## ZrHfN2(110) surface (No. 123), film thickness 9.0 Å
DFT (PBE) results
work function Φ: 2.03 eV

## Mo2W3 (No. 69)
SevenNet-l3i5 (machine-learned potential) results
formation energy per atom: -0.02 eV atom⁻¹

## NiWO4 (P2/c), (001) surface, 7.4 Å film
DFT (PBE) results
ionisation energy: 7.24 eV

## rock-salt SiC (Fm-3m), (001) surface, 16.2 Å film
DFT-LDA results
computed Eg: 0.00 eV
experimental value: bulk SiC (phase not stated): band gap 2.86 eV (298 K, one of two polymorphs)